Formula & Case & Theory & Remark & Lower limit of log10 of the uptake rate on F-covered TiN over that on SiO2 (150 °C) & Lower limit of log10 of the uptake rate on F-covered TiN over that on SiO2 (250 °C) & Upper limit of log10 of the uptake rate on F-covered TiN over that on SiO2 (150 °C) & Upper limit of log10 of the uptake rate on F-covered TiN over that on SiO2 (250 °C) \\
\hline
TiN(111), with a full layer of F in the places of the next N versus amorphous SiO2 with 4.1 OH per nm² & initial uptake of tricarbonyl(trimethylenemethane)ruthenium after the inhibitor (dimethylamino)trimethylsilane (100 Pa; a full layer wherever it stays), precursor at 10 Pa & transition-state theory on rev-vdW-DF2//r2SCAN+rVV10 (no better than guessing on published processes) & this method missed its lab check on sticking probabilities; first steps on ideal surfaces, not a film's selectivity; one patch of a glass that a learned potential made; the limits are for a further step that takes 1 s or no time; the reference surface relaxed to a lower form; the slab has a lower form; this approach missed its lab check on selectivity; uptake on F-covered TiN may be too high; uptake on SiO2 is rough & 13.8 & 11.7 & 19.1 & 17.2 \\